{"formula": "chd adsorbed on Ru(0001) precovered with 1.9 C6H6 per nm²", "case": "1.59 nm² cell, chd: 1,3-cyclohexadiene", "xc": "rev-vdW-DF2", "remark": "this method missed its lab check on clean surfaces; the clean surface's cell may differ in width", "ΔE_ads relative to the clean surface (positive = weaker adsorption) [eV]": 0.68}
{"formula": "AlH3(N(CH3)3) adsorbed on Al/Ni-terminated NiAl(110) precovered with 1.8 (Cp) per nm²", "case": "1.64 nm² surface supercell", "xc": "optB88-vdW//rev-vdW-DF2", "remark": "the same calculation in rev-vdW-DF2 missed its lab check on clean surfaces; the clean surface's cell may differ in width", "ΔE_ads relative to the clean surface (positive = weaker adsorption) [eV]": 0.04}